Computed values

At the HSE level, Ag replacing In (Ag$_{In}$) in orthorhombic ScPtIn$_2$ (space group Cmcm) (sublattice concentration 1/16) shows a density of states N(E) averaged over approximately E$_F$ ± 0.4 eV of 0.296 states/eV per atom.